| formula | space group | system | functional | remark | surface energy [J/m2] |
|---|---|---|---|---|---|
| TlAg3In2S6 | C222, No. 21 | (100) face | r2SCAN+rVV10 | perhaps lowered by a distortion | 0.54 |
| MgPdO3 | R3c | (01-12) surface | r2SCAN+rVV10 | may be polar | 1.72 |
| SrGe8O2 | P-3m1 | (01-13) surface | r²SCAN | may be polar | 1.08 |
| Cu2Ta4O11 | C2/c, No. 15 | (11-1) face | r2SCAN+U | - | 1.23 |
| VWTc2 | Fm-3m, No. 225 | (111) face | GGA-PBEsol | - | 3.24 |
| L12 Pt3Ga | Pm-3m, No. 221 | (211) face | r²SCAN | - | 1.80 |
| ordered Mg0.25Zn0.75O | Pmn21, No. 31 | (100) face | r²SCAN | - | 1.27 |
| ScZrN2 | P4/nmm, No. 129 | (110) face | r²SCAN | - | 1.53 |